At the RPBE//r²SCAN+rVV10 level, the reaction Si2H6(g) → SiH3* + SiH3* (dissociative adsorption; SiH3 goes to the Si atom and SiH3 to the Ge atom) at the two atoms of one dimer (bare Si and bare Ge) on H-terminated Si(001)-(2×1) except at the reaction site (in-plane supercell area 2.36 nm²) (remark: not checked against measurements) shows a precursor-state adsorption energy before reaction (negative = bound) of 0.25 eV and an overall reaction energy, from the separated reactants to the product of -1.54 eV.
At the r²SCAN+rVV10 level, the etch step (*Ge)2(*SiH)SiH + HCl(g) → (*Ge)2SiHCl + *SiH2 (HCl breaking the Si-Si dimer bond; Ge in place of two of the site's Si neighbours) on Si(100)-(2×1), with one H on each dimer atom (1.18 nm² cell) (remark: not checked against measurements) shows an adsorption energy of the unreacted molecule (negative = exothermic) of -0.14 eV and a reaction energy ΔE_r from the isolated reactants to the product of -0.97 eV.
At the r²SCAN+rVV10 level, the reaction N-H* + AlCl3 → N-AlCl2* + HCl (first ligand exchange) on β-Si3N4(0001) with 6.0 NH2 and 6.0 NH per nm² (1.50 nm² cell) (remark: not checked against measurements) shows a precursor-state adsorption energy before reaction (negative = bound) of -2.40 eV, a reaction energy from separated reactants to separated products of -0.62 eV, an E_rxn at the most stable site found (separated products vs. separated reactants) of -0.92 eV, a pre-desorption reaction energy, from separated reactants to adsorbed products of -1.05 eV and an energy of desorption of the gaseous product of 0.43 eV.
At the HSE06-D3(BJ)//r²SCAN+rVV10 level, the ligand transfer F* + SiHCl(CH3)2 → Cl* + SiHF(CH3)2, which hands Cl to a top Si atom (originally bonded to 3 O and 1 F) on amorphous SiO2 with 4.1 F per nm² (1.45 nm² cell) (remark: not checked against measurements; one patch of a glass that a learned potential made) shows an adsorption energy of the unreacted molecule (negative = exothermic) of -0.56 eV, a reaction energy from the separated reactants to the separated products of 0.17 eV, an energy of the adsorbed product state with respect to the separated reactants of -0.17 eV and a ΔE_des of the gaseous product of 0.34 eV.